{"compound": "gaseous S2Cl2⁺", "system": "doublet, cation of: disulfur dichloride", "method": "ωB97X-D3(BJ)", "Hirshfeld atomic charge of each Cl [e]": 0.17, "Hirshfeld atomic charge of each S [e]": 0.33, "integrated spin density on each Cl atom (Hirshfeld partitioning)": 0.08, "integrated spin density on each S atom (Hirshfeld partitioning)": 0.42}